First-principles data

r2SCAN+rVV10 gives tricarbonyl(trimethylenemethane)ruthenium adsorbed on a full inhibitor layer of diethyl sulfide (bound by Et2S → C2H5S* + C2H5*; 2.5 per nm²), less one molecule per cell, on bare Ru(0001) surface (supercell area of 1.57 nm²) (remark: the inhibitors move aside, over an unknown barrier) a nearest-neighbor distance from the molecule's C to surface Ru of 1.90 Å, a vertical position of the precursor's Ru atom relative to the topmost non-hydrogen atom of the unperturbed layer, positive above of -1.8 Å and a net Bader charge on the adsorbed molecule of -1.15 e.
transition-state theory on r2SCAN+rVV10 gives the reaction O-[C3H9Si]* + HfCp(OMe)3 → O-Hf(C5H5)(OMe)2* + [C3H9Si]OMe (HfCp(OMe)3 = (cyclopentadienyl)trimethoxohafnium) at a full inhibitor layer of (dimethylamino)trimethylsilane (bound by SiMe3(NMe2) + H* → SiC3H9* + C2H7N; 2.5 per nm²), less one molecule per cell, on amorphous HfO2 with 6.7 OH per nm² (1.19 nm² cell, gas at 10 Pa) (remark: not checked against measurements; from a constrained structure, not a true saddle; one patch of a glass that a learned potential made; with estimated vibrations) a log10 of the net rate per site in s⁻¹ at 150 °C, ignoring competing reactions of -3.0, a log10 of the net rate per site in s⁻¹ at 250 °C, ignoring competing reactions of -3.5 and a log10 of the net rate per site in s⁻¹ at 350 °C, ignoring competing reactions of -3.9.
transition-state theory on r2SCAN+rVV10 gives the reaction O-H* + Ru(EtCp)2 → O-Ru(EtCp)* + EtCpH (Ru(EtCp)2 = bis(ethylcyclopentadienyl)ruthenium) at a full inhibitor layer of 3-hexyne (bound by hexyne + H* → C6H11*; 3.1 per nm²), less one molecule per cell, on TiN(111), with a full layer of O in the places of the next N, and H on one O in three (1.62 nm² cell, gas at 10 Pa) (remark: not checked against measurements; a higher saddle may lie on the way; no saddle was found; the products lie above the transition state; with estimated vibrations) a log10 of the reaction probability at 250 °C of -19.8.
optB88-vdW//r2SCAN+rVV10 gives the reaction Mo(CO)6 → Mo(CO)5* + CO on hydroxylated SiO2(101) in the α-cristobalite phase with 4.9 single (Q³) silanol sites per nm² (supercell area of 1.63 nm²) (remark: r2SCAN+rVV10 missed its lab check on barriers) an activation energy from the adsorbed state of 1.29 eV and an apparent activation energy relative to the separated reactants of 0.62 eV.
transition-state theory on rev-vdW-DF2//r2SCAN+rVV10 gives the reaction C8H17S* + H2 → OctSH + H* at a full inhibitor layer of 1-octanethiol (bound by OctSH → C8H17S* + ½ H2; 6.1 per nm²) on bare Cu(111) surface (in-plane cell area 1.48 nm², pressure of the gas 10 Pa) (remark: r2SCAN+rVV10 missed its lab check on layers' densities and losses) an Arrhenius activation energy for product desorption into the gas phase at 250 °C of 1.25 eV and a log10(k_des/s⁻¹) of the gaseous product at 250 °C of 8.3.
transition-state theory on rev-vdW-DF2//r2SCAN+rVV10 gives the reaction Mo(MeCp)(CO)2(NO) → Mo(MeCp)(CO)2(NO)* (between the inhibitors; Mo(MeCp)(CO)2(NO) = dicarbonyl(methylcyclopentadienyl)(nitrosyl)molybdenum) at a full inhibitor layer of butanethiol (bound by BuSH → C4H9S* + ½ H2; 6.1 per nm²), less one molecule per cell, on bare W(110) (1.48 nm² cell, gas at 10 Pa) (remark: not checked against measurements; from a constrained structure, not a true saddle; the reference layer relaxed to a lower form; the top may be a constrained point on the way into the layer; with estimated vibrations) a k_B T² d ln k/dT for the reaction from the adsorbed state at 250 °C of 1.57 eV, a log10 k_fwd (k_fwd in s⁻¹, adsorbed reactant) at 250 °C of -3.1, a log k_b (base 10, backward reaction, s⁻¹) at 250 °C of -10.0 and a log10 of the reaction probability at 250 °C of -16.7.
transition-state theory on optB88-vdW//r2SCAN+rVV10 predicts that the reaction MoO2Cl2 → MoOCl2* + O* at a full inhibitor layer of butanethiol (bound by BuSH → C4H9S* + ½ H2; 5.9 per nm²), less one molecule per cell, on bare Mo(110) surface (in-plane cell area 1.54 nm², pressure of the gas 10 Pa) (remark: not checked against measurements; from a constrained structure, not a true saddle; its electronic state is in doubt; the adsorbed precursor is ionized, so this holds only at about one per cell; the top may be a constrained point on the way into the layer; with estimated vibrations) has a log10 of the net rate per site in s⁻¹ at 250 °C, ignoring competing reactions of 4.2, a log10 of the net rate per site in s⁻¹ at 400 °C, ignoring competing reactions of 4.0 and a log10 of the net rate per site in s⁻¹ at 550 °C, ignoring competing reactions of 3.5.
r2SCAN+rVV10 gives the reaction O-H* + MoO2Cl2 → O-MoOCl2(OH)* on Si0.5Ge0.5(100), with OH on each dimer's Si and H on its Ge, on alternate sides of the row (1.22 nm² cell) (remark: not checked against measurements; one random arrangement of the alloy) an energy of the adsorbed products relative to the separated reactants of -0.96 eV.